First-principles data

| compound | symmetry | functional | result |
|---|---|---|---|
| La4CoPdI2 | P2/m, No. 10 | r2SCAN+rVV10 | La 5d electron count per atom (filled states) 2.1; E_F-referenced center of mass of the occupied La 5d partial DOS -2.03 eV; La 4f electron count per atom (filled states) 0.2; E_F-referenced center of mass of the occupied La 4f partial DOS -1.96 eV; Co 3d electron count per atom (filled states) 7.9; E_F-referenced center of mass of the occupied Co 3d partial DOS -1.76 eV |
| Ba3YPd2O9 | P-3m1, No. 164 | DFT-r2SCAN | O 2p electron count per atom (filled states) 5.0; E_F-referenced center of mass of the occupied O 2p partial DOS -2.09 eV |
| CmZnSbO | P4/nmm, No. 129 | DFT-r2SCAN | Sb 5s electron count per atom (filled states) 1.7; occupied Sb 5s band centre relative to the VBM -9.66 eV; Sb 5p electron count per atom (filled states) 4.3; occupied Sb 5p band centre relative to the VBM -2.88 eV; O 2p electron count per atom (filled states) 4.8; occupied O 2p band centre relative to the VBM -4.94 eV |
| PbUF7 | P-1, No. 2 | r2SCAN+rVV10 | Pb 6s electron count per atom (filled states) 1.9; occupied Pb 6s band centre relative to the VBM -5.50 eV; Pb 6p electron count per atom (filled states) 0.6; occupied Pb 6p band centre relative to the VBM -4.38 eV; U 6d electron count per atom (filled states) 1.3; occupied U 6d band centre relative to the VBM -5.35 eV |
| MgRh4Zn2Sn | P4/mmm | DFT-r2SCAN | Sn 5p electron count per atom (filled states) 2.8; E_F-referenced center of mass of the occupied Sn 5p partial DOS -4.25 eV |
| Y3MgFe8 | R3m, No. 160 | DFT-r2SCAN | Y 4d electron count per atom (filled states) 2.5; E_F-referenced center of mass of the occupied Y 4d partial DOS -1.91 eV; Fe 3d electron count per atom (filled states) 6.8; E_F-referenced center of mass of the occupied Fe 3d partial DOS -2.18 eV |
| RbCdNiCl6 | C2, No. 5 | r2SCAN+U+rVV10 | Rb 4p electron count per atom (filled states) 6.0; occupied Rb 4p band centre relative to the VBM -8.58 eV; Cd 4d electron count per atom (filled states) 10; occupied Cd 4d band centre relative to the VBM -6.42 eV; Ni 3d electron count per atom (filled states) 8.2; occupied Ni 3d band centre relative to the VBM -3.24 eV |
| HfTi2Pd | P4mm | DFT-r2SCAN | Hf 5d electron count per atom (filled states) 3.1; E_F-referenced center of mass of the occupied Hf 5d partial DOS -1.83 eV; Ti 3d electron count per atom (filled states) 2.9; E_F-referenced center of mass of the occupied Ti 3d partial DOS -1.18 eV; Pd 4d electron count per atom (filled states) 9.2; E_F-referenced center of mass of the occupied Pd 4d partial DOS -4.05 eV |
| MgSb2O2(PO4)2 | P1 | DFT-r2SCAN | O 2p electron count per atom (filled states) 5.1; occupied O 2p band centre relative to the VBM -3.43 eV |
| K2Ni3Te4 | Fmmm, No. 69 | r2SCAN+rVV10 | Te 5p electron count per atom (filled states) 4.6; occupied Te 5p band centre relative to the VBM -3.51 eV |
| Nb2Ir2Au | P4/mbm | DFT-r2SCAN | Nb 4d electron count per atom (filled states) 4.2; E_F-referenced center of mass of the occupied Nb 4d partial DOS -3.09 eV; Ir 5d electron count per atom (filled states) 7.9; E_F-referenced center of mass of the occupied Ir 5d partial DOS -3.57 eV; Au 5d electron count per atom (filled states) 9.6; E_F-referenced center of mass of the occupied Au 5d partial DOS -4.55 eV |
| K2ZnP2O7 | P42/mnm, No. 136 | DFT-r2SCAN | O 2p electron count per atom (filled states) 5.1; occupied O 2p band centre relative to the VBM -2.71 eV |
| C10H12Cl2CuN4O2 | P-1, No. 2 | r2SCAN+rVV10 | N 2p electron count per atom (filled states) 3.3; occupied N 2p band centre relative to the VBM -4.66 eV; H 1s electron count per atom (filled states) 0.7; occupied H 1s band centre relative to the VBM -5.95 eV; Cl 3p electron count per atom (filled states) 5.6; occupied Cl 3p band centre relative to the VBM -1.82 eV |
| CsRbSrI4 | I4mm, No. 107 | r2SCAN+rVV10 | Cs 5p electron count per atom (filled states) 6.0; occupied Cs 5p band centre relative to the VBM -7.44 eV; Rb 4p electron count per atom (filled states) 6.0; occupied Rb 4p band centre relative to the VBM -10.23 eV; I 5p electron count per atom (filled states) 5.8; occupied I 5p band centre relative to the VBM -0.95 eV |
| SiOF2 | Pnna, No. 52 | r2SCAN+rVV10 | Si 3p electron count per atom (filled states) 0.8; occupied Si 3p band centre relative to the VBM -3.99 eV; O 2p electron count per atom (filled states) 5.2; occupied O 2p band centre relative to the VBM -2.25 eV; F 2p electron count per atom (filled states) 5.6; occupied F 2p band centre relative to the VBM -2.86 eV |
| Sr2Rh4Sb3As | P-4m2, No. 115 | DFT-r2SCAN | As 4s electron count per atom (filled states) 1.7; E_F-referenced center of mass of the occupied As 4s partial DOS -11.51 eV; As 4p electron count per atom (filled states) 3.7; E_F-referenced center of mass of the occupied As 4p partial DOS -3.72 eV |
| NaLa6OsI12 | R-3, No. 148 | r2SCAN+rVV10 | La 5d electron count per atom (filled states) 1.9; La 4f electron count per atom (filled states) 0.2; occupied La 4f band centre relative to the VBM -2.17 eV; Os 5d electron count per atom (filled states) 6.9; occupied Os 5d band centre relative to the VBM -1.80 eV; I 5p electron count per atom (filled states) 5.3 |
| Sc2ZrN2 | R-3m, No. 166 | DFT-r2SCAN | Sc 3d electron count per atom (filled states) 1.7; E_F-referenced center of mass of the occupied Sc 3d partial DOS -2.57 eV; Zr 4d electron count per atom (filled states) 2.5; E_F-referenced center of mass of the occupied Zr 4d partial DOS -3.91 eV; N 2p electron count per atom (filled states) 4.2; E_F-referenced center of mass of the occupied N 2p partial DOS -4.92 eV |
| Sc6NbIn5 | Cmmm | DFT-r2SCAN | In 5p electron count per atom (filled states) 2.5; E_F-referenced center of mass of the occupied In 5p partial DOS -2.25 eV |
| CuNiSnS4 | Imma, No. 74 | DFT-r2SCAN | Sn 5p electron count per atom (filled states) 2.0; S 3p electron count per atom (filled states) 4.7; E_F-referenced center of mass of the occupied S 3p partial DOS -3.54 eV |
| Sc2SeS2 | Immm, No. 71 | DFT-r2SCAN | Sc 3d electron count per atom (filled states) 1.6; Se 4p electron count per atom (filled states) 4.8; occupied Se 4p band centre relative to the VBM -1.86 eV; S 3p electron count per atom (filled states) 4.8; occupied S 3p band centre relative to the VBM -2.39 eV |
| La4Cu3O4Se4 | I-42m, No. 121 | DFT-r2SCAN | La 5d electron count per atom (filled states) 1.3; E_F-referenced center of mass of the occupied La 5d partial DOS -3.50 eV; La 4f electron count per atom (filled states) 0.2; E_F-referenced center of mass of the occupied La 4f partial DOS -2.58 eV; Cu 3d electron count per atom (filled states) 9.7; E_F-referenced center of mass of the occupied Cu 3d partial DOS -2.05 eV |
| HfRhPdAu | Pmmm | DFT-r2SCAN | Hf 5d electron count per atom (filled states) 2.8; E_F-referenced center of mass of the occupied Hf 5d partial DOS -4.14 eV; Rh 4d electron count per atom (filled states) 8.4; E_F-referenced center of mass of the occupied Rh 4d partial DOS -3.13 eV; Pd 4d electron count per atom (filled states) 9.3; E_F-referenced center of mass of the occupied Pd 4d partial DOS -4.13 eV |
| Pb5GeBr12 | C2/m, No. 12 | r2SCAN+rVV10 | Br 4p electron count per atom (filled states) 5.4; occupied Br 4p band centre relative to the VBM -1.94 eV |